formula & space group & theory & result \\
\hline
orthorhombic Al₇Cu₅Sc & Imm2 & DFT-r2SCAN & ε″ (interband, 0.5 eV) 81; ε″ (interband, 0.75 eV) 50; ε″ (interband, 1 eV) 32; ε″ (interband, 1.25 eV) 31; ε″ (interband, 1.5 eV) 29; ε″ (interband, 2 eV) 32 \\
Ti5ZnIn4 & P4/mmm & DFT-r2SCAN & ε″ (interband, 0.5 eV) 42; ε″ (interband, 0.75 eV) 31; ε″ (interband, 1 eV) 29; ε″ (interband, 1.25 eV) 25; ε″ (interband, 1.5 eV) 21; ε″ (interband, 2 eV) 18 \\
tetragonal SnZrSb & P4/nmm & DFT-r2SCAN & ε″ (interband, 0.5 eV) 18; ε″ (interband, 0.75 eV) 19; ε″ (interband, 1 eV) 15; ε″ (interband, 1.25 eV) 14; ε″ (interband, 1.5 eV) 13; ε″ (interband, 2 eV) 17 \\
monoclinic RhNi₂Se₆ & C2/m & r²SCAN+rVV10 & ε″ (interband, 3 eV) 12; ε″ (interband, 5 eV) 4.4 \\
orthorhombic Au₄YGe₂ & Cmmm & DFT-r2SCAN & ε″ (interband, 0.5 eV) 42; ε″ (interband, 0.75 eV) 38; ε″ (interband, 1 eV) 33; ε″ (interband, 1.25 eV) 26; ε″ (interband, 1.5 eV) 17; ε″ (interband, 2 eV) 16 \\
tetragonal Hf₅N₄ & I4/m & DFT-r2SCAN & ε″ (interband, 0.5 eV) 61; ε″ (interband, 0.75 eV) 49; ε″ (interband, 1 eV) 35; ε″ (interband, 1.25 eV) 31; ε″ (interband, 1.5 eV) 25; ε″ (interband, 2 eV) 27 \\
orthorhombic AgRhCa₃ & Fmmm & DFT-r2SCAN & ε″ (interband, 0.5 eV) 45; ε″ (interband, 0.75 eV) 35; ε″ (interband, 1 eV) 30; ε″ (interband, 1.25 eV) 25; ε″ (interband, 1.5 eV) 18; ε″ (interband, 2 eV) 11 \\
monoclinic Au₆PtPd₂ & C2/m & DFT-r2SCAN & ε″ (interband, 3 eV) 9.3; ε″ (interband, 5 eV) 5.6 \\
SrMg2Cu2 & C2/m & DFT-r2SCAN & ε″ (interband, 3 eV) 5.2; ε″ (interband, 5 eV) 2.4 \\
Er5Ge3C & P63/mcm & DFT-r2SCAN & ε″ (interband, 3 eV) 11; ε″ (interband, 5 eV) 8.6 \\
tetragonal BiPt₂Zr₂ & P4/mbm & DFT-r2SCAN & ε″ (interband, 0.5 eV) 75; ε″ (interband, 0.75 eV) 67; ε″ (interband, 1 eV) 51; ε″ (interband, 1.25 eV) 39; ε″ (interband, 1.5 eV) 27; ε″ (interband, 2 eV) 23 \\
CaAuSi & Pnma & DFT-r2SCAN & ε″ (interband, 3 eV) 13; ε″ (interband, 5 eV) 6.0 \\